Cs2SnI6 [Fm-3m], neutral Ne interstitial, 36-atom cell, from the pure elements by r2SCAN meta-GGA -> defect formation energy 0.32 eV
Al$_{3}$GaB$_{2}$P$_{6}$ [Pm, monoclinic] by SevenNet-0+D3(BJ) (machine-learned potential) -> volume 17.0 Å³ per atom
inverse spinel MgGa$_{2}$O$_{4}$ [Imma, orthorhombic], neutral Mg vacancy, 28-atom supercell by r2SCAN+D3(BJ) -> net spin moment of the cell 2 μB, largest spin moment on one atom 0.350 μB
TaVO$_{5}$ [P2$_{1}$/m, monoclinic], (010) surface plane, 7.4 Å slab by rSCAN -> ionization potential 6.98 eV
Sb$_{4}$P$_{3}$Cl$_{3}$ [Pm, monoclinic], S replacing Cl (site 6 of 6), with 16.7% sulfur by PBE+D3(BJ) -> density of states within about 0.4 eV of the Fermi level 0.175 states/eV per atom
Sn$_{2}$SiGeO$_{8}$ [Immm, orthorhombic] by SevenNet-0 (machine-learned potential) -> transverse speed of sound in a polycrystal 4.209 km/s, elastic Debye temperature 634.4 K
Mo$_{3}$CrN$_{4}$ [P-3m1, trigonal], In replacing Cr, substitution level 1/4 by DFT (PBEsol) (remark: doubtful: it includes the strain energy of another functional's geometry) -> substitution energy 4.37 eV
In3Sn [Cm], (010) surface, 8.3 Å film by DFT (PBE) (remark: doubtful: it includes the strain energy of another functional's geometry) -> surface energy 0.18 J/m²